Simulation summary

With BEEF-vdW, we obtain for neutral antisite In on the Ni sublattice (site 3 of 3) in Ni₅Zn₄In in P4/mmm, no. 123 (40-atom cell, from the pure elements) (remark: doubtful: it includes the strain energy of another functional's geometry) a formation energy of 2.28 eV.
With HSE06, we obtain for neutral antisite Bi on the Au sublattice in AuSnBi in F4̄3m, no. 216 (24-atom cell, from the pure elements) (remark: doubtful: it includes the strain energy of another functional's geometry) a formation energy of 1.04 eV.
With HSEsol, we obtain for the (100) surface of BaPt₄Si₄ in I4/m, no. 87 (16.9 Å film) a calculated band gap of 0.00 eV.
Calculations on a (001) thin film of Ba₂Sr₂Zn (about 13 Å thick (on the ordered crystal's own axes)) with PBEsol+U+SOC yield a work function of 2.62 eV.
Calculations on the (001) surface of CrB-type yttrium monosilicide in Cmcm, no. 63 (11.4 Å film) with PBEsol yield a surface energy of 1.37 J/m².
With r²SCAN, we obtain for Ag₄Zn₃ in I4/mmm, no. 139 (remark: doubtful: it relaxed to a cell whose proportions differ from the given one's by over 8%) a density of states within about 0.2 eV of the Fermi level of 0.230 states/eV per atom.
Calculations on HgP₂ in P3̄m1, no. 164 with LDA yield a density of states within about 0.4 eV of the Fermi level of 0.063 states/eV per atom.
Calculations on a Cu-on-Fe substitution in FeCo₂S₄ in I4₁/amd, no. 141 (1 in 4) with SOGGA yield a density of states within about 0.4 eV of the Fermi level of 0.603 states/eV per atom.
With PBEsol, we obtain for the neutral Mg vacancy in MgHgS₂ in Pmc2₁, no. 26 (32-atom cell, from the pure elements) (remark: doubtful) a formation energy of 5.54 eV.
Calculations on the (100) surface of BaGaAlTe₄ in P4/nbm, no. 125 (4.2 Å film) with LDA (remark: doubtful: it includes the strain energy of another functional's geometry) yield a surface energy of 0.35 J/m².
Calculations on a Ni-on-Cu substitution (site 3 of 4) in Ag₂Cu₄Al in R3m, no. 160 (6.25% Ni) with PBEsol yield a lattice constant a of 2.724 Å, a lattice constant c of 44.20 Å, a mean distance from the doped site to its 12 nearest neighbours of 2.652 Å and a change in volume per atom of -0.319 %.
Calculations on the (101̄0) surface of Zr₂Ta₃Ir in P6₃/mmc, no. 194 (4.8 Å film) with r²SCAN yield a density of states within about 0.2 eV of the Fermi level of 1.312 states/eV per atom.
Calculations on an O-on-N substitution in Hf₄CN in I4₁md, no. 109 (1 in 6) with HSE06 (remark: doubtful: it includes the strain energy of another functional's geometry) yield a substitution energy of -1.45 eV.
Calculations on a neutral Se vacancy (site 1 of 8) in Cd5Zn3Se8 in P3m1 (48-atom cell, from the pure elements) with r²SCAN+SOC (remark: doubtful: it includes the strain energy of another functional's geometry) yield a formation energy of 3.00 eV.
With PBEsol, we obtain for BeAg2I4 in I-42m a hole mass (harmonic mean over directions) of 0.540 m_e, a shear modulus (Hill average) of 7.04 GPa, a Young's modulus (Hill average) of 18.67 GPa, an elastic constant C11 of 23.57 GPa and an elastic constant C12 of 11.33 GPa.
Calculations on Ba₄Li₃AgHf₂S₁₀ in P1, no. 1 with r²SCAN yield an electron effective mass of 0.50 electron masses.